At the HSE03 level, a (10-10)-oriented surface of ZrPo in P63/mmc, no. 194 (16.3 Å slab) shows a density of states within about 0.2 eV of the Fermi level of 0.540 states/eV per atom.

At the r²SCAN level, In2CuLiSe4 in I-42m, no. 121 shows a lattice constant a of 5.873 Å and a lattice constant c of 11.73 Å.